DFT results

## Rh(EtCp)(chd) adsorbed on Rh(111) precovered with 5.7 NH per nm², 1.57 nm² cell, chd: 1,3-cyclohexadiene
rev-vdW-DF2 results
remark: this method missed its lab check on clean surfaces; it binds differently on the clean surface
change in E_ads with respect to the pristine surface (positive = less strongly bound): 0.50 eV

## AlCl3 adsorbed on (111)-oriented, Al/Sc-terminated Al3Sc after prior adsorption of 8.6 Cl atoms per nm², lateral cell area: 1.16 nm²
RPBE//rev-vdW-DF2 results
remark: the same calculation in rev-vdW-DF2 missed its lab check on clean surfaces; an adsorbed state may be short-lived; it binds differently on the clean surface
change in E_ads with respect to the pristine surface (positive = less strongly bound): 1.09 eV

## SiH3SiHSiH3 on PF3-precovered (2.9 nm⁻²) Ni-terminated δ-Ni2Si(100), b<a<c, lateral cell area: 1.05 nm²
r2SCAN+rVV10//rev-vdW-DF2 results
remark: the same calculation in rev-vdW-DF2 missed its lab check on clean surfaces; the layer rearranges into a higher form than its reference, and a lower one may exist; an adsorbate has partly split; a bond is so stretched that an adsorbate may be little more than its pieces; an adsorbed state may be short-lived
change in E_ads with respect to the pristine surface (positive = less strongly bound): 1.02 eV

## Al(CH3CH(CH2)CH3)3 adsorbed on Al/Ni-terminated NiAl(110) precovered with 1.2 iPr-amd per nm², 1.64 nm² cell, iPr-amd: N,N'-diisopropylacetamidinate
optB88-vdW//rev-vdW-DF2 results
remark: the same calculation in rev-vdW-DF2 missed its lab check on clean surfaces; it may split as it lands; an adsorbed state may be short-lived; it binds differently on the clean surface
change in E_ads with respect to the pristine surface (positive = less strongly bound): 0.51 eV

## Ru(Me-amd)2(CO)2 adsorbed on Al-terminated RuAl(100) precovered with 14.9 Al per nm², 1.61 nm² cell, Me-amd: N,N'-dimethylacetamidinate
RPBE//rev-vdW-DF2 results
remark: the same calculation in rev-vdW-DF2 missed its lab check on clean surfaces; the surface itself rearranges; the layer is metastable; it binds differently on the clean surface
change in E_ads with respect to the pristine surface (positive = less strongly bound): 0.20 eV

## MoF5 on the N(CH3)2-modified Mo3Si(110) slab (silicon termination, initial N(CH3)2 surface density 3.0 per nm²), lateral cell area: 1.35 nm²
r2SCAN+rVV10//rev-vdW-DF2 results
remark: the same calculation in rev-vdW-DF2 missed its lab check on clean surfaces; the layer rearranges into a higher form than its reference, and a lower one may exist; an adsorbed state may be short-lived
change in E_ads with respect to the pristine surface (positive = less strongly bound): 0.20 eV

## SiHCl3 adsorbed on Cl-precovered (7.9 nm⁻²) Si-terminated TaSi2(10-12), lateral cell area: 1.53 nm²
r2SCAN+rVV10//rev-vdW-DF2 results
remark: the same calculation in rev-vdW-DF2 missed its lab check on clean surfaces; the surface itself rearranges; the layer rearranges into a lower form than its reference; an adsorbed state may be short-lived; may include a further rebuilding of the surface; the clean surface was searched harder than the layer
change in E_ads with respect to the pristine surface (positive = less strongly bound): 0.10 eV

## SiH3Cl adsorbed on Si-terminated tetragonal MoSi2(112) precovered with 2.4 (CH3)3CN per nm², 1.65 nm² cell
rev-vdW-DF2 results
remark: this method missed its lab check on clean surfaces; the clean surface's cell may differ in width
change in E_ads with respect to the pristine surface (positive = less strongly bound): 0.00 eV